{"compound": "Cr2HfS6Tl3", "space_group": "C2/m, no. 12", "method": "r2SCAN meta-GGA", "formation enthalpy [eV atom⁻¹]": -1.02}
{"compound": "F8Mg2SrZn", "space_group": "Cmmm, no. 65", "method": "r2SCAN meta-GGA", "formation enthalpy [eV atom⁻¹]": -3.53}
{"compound": "CsKHgCl4", "space_group": "P21/m", "method": "r2SCAN+rVV10", "formation enthalpy [eV atom⁻¹]": -1.69}
{"compound": "BPt6Y2", "space_group": "R-3m, no. 166", "method": "r2SCAN meta-GGA", "formation enthalpy [eV atom⁻¹]": -1.05}
{"compound": "As4NiPd3Zr3", "space_group": "Pm, no. 6", "method": "r2SCAN meta-GGA", "formation enthalpy [eV atom⁻¹]": -0.91}
{"compound": "CoKO3Rb", "space_group": "P21/m, no. 11", "method": "r2SCAN+U", "formation enthalpy [eV atom⁻¹]": -1.37}
{"compound": "La2NiSe", "space_group": "Cmcm, no. 63", "method": "r2SCAN+rVV10", "formation enthalpy [eV atom⁻¹]": -1.19}
{"compound": "LaNi4P3", "space_group": "P4/mmm, no. 123", "method": "r2SCAN meta-GGA", "formation enthalpy [eV atom⁻¹]": -0.83}
{"compound": "Cu3Ga3Rh", "space_group": "P63/m, no. 176", "method": "r2SCAN meta-GGA", "formation enthalpy [eV atom⁻¹]": -0.25}
{"compound": "NiPTi", "space_group": "P21/m, no. 11", "method": "r2SCAN meta-GGA", "formation enthalpy [eV atom⁻¹]": -1.11}
{"compound": "AgO8Te2Y", "space_group": "I-4, no. 82", "method": "r2SCAN meta-GGA", "formation enthalpy [eV atom⁻¹]": -1.48}
{"compound": "Br6CeTl2", "space_group": "R-3, no. 148", "method": "r2SCAN+rVV10", "formation enthalpy [eV atom⁻¹]": -1.42}
{"compound": "La2Ni3Al9", "space_group": "C2/c", "method": "r2SCAN meta-GGA", "formation enthalpy [eV atom⁻¹]": -0.52}
{"compound": "AgBaS3Sc", "space_group": "Pnma, no. 62", "method": "r2SCAN meta-GGA", "formation enthalpy [eV atom⁻¹]": -1.78}
{"compound": "Ba4Bi4Ga", "space_group": "P42/nmc, no. 137", "method": "r2SCAN+rVV10", "formation enthalpy [eV atom⁻¹]": -0.97}
{"compound": "CeYP2", "space_group": "R-3m", "method": "r2SCAN meta-GGA", "formation enthalpy [eV atom⁻¹]": -1.82}